DFT results

Q: What does HSE06 hybrid DFT give for Cd2Zn4STeSe4 (Cm)?
A: The energy of mixing from Cd2Zn4STe5 and Cd2Zn4SSe5 in the Cm structure is 10.98 meV/atom.